| Formula | Space group | Case | Theory | Remark | Result |
|---|---|---|---|---|---|
| InGa2MoO6 | C2/c | - | r²SCAN+U | - | mean phonon frequency (In) 177 cm-1; mean phonon frequency (Ga) 251 cm-1; mean phonon frequency (Mo) 226 cm-1; mean phonon frequency (O) 467 cm-1 |
| monoclinic BiAlB₂O₆ | C2, No. 5 | - | r2SCAN | - | mean phonon frequency (Bi) 108 cm-1; mean phonon frequency (Al) 485 cm-1; mean phonon frequency (B) 903 cm-1; mean phonon frequency (O) 502 cm-1 |
| hexagonal MoWS₄ | P6̄m2, No. 187 | - | r2SCAN | signs depend on the cell's orientation | second-harmonic coefficient (d22) -10.1 pm/V |
| monoclinic EuOHBr | C2/m, No. 12 | - | r2SCAN | - | rms displacement at 298 K (H, a) 0.147 Å; rms displacement at 298 K (H, b) 0.236 Å; rms displacement at 298 K (H, c) 0.242 Å; rms displacement at 298 K (Br, a) 0.126 Å; rms displacement at 298 K (Br, b) 0.149 Å; rms displacement at 298 K (Br, c) 0.143 Å |
| monoclinic BaN₆ | P2₁/m, No. 11 | - | r2SCAN | - | nearest neighbours (N–N) 1.16 Å; nearest neighbours (Ba–N) 2.89 Å |
| Cd2SnSiP4 | I-4 | holes | HSE06 + spin-orbit coupling | - | Seebeck coefficient at 300 K (doping 1e+18 per cm³) 533 μV/K; Seebeck coefficient at 300 K (doping 1e+19 per cm³) 342 μV/K; Seebeck coefficient at 300 K (doping 1e+20 per cm³) 179 μV/K; Seebeck coefficient at 300 K (doping 1e+21 per cm³) 63 μV/K |
| tetragonal BeCN₂ | I4̄2d, No. 122 | - | r2SCAN | - | mean longitudinal polar phonon 112 meV |
| monoclinic In₃LaS₆ | P2₁/m, No. 11 | - | r2SCAN | - | nearest neighbours (In–S) 2.55 Å; nearest neighbours (La–S) 2.87 Å |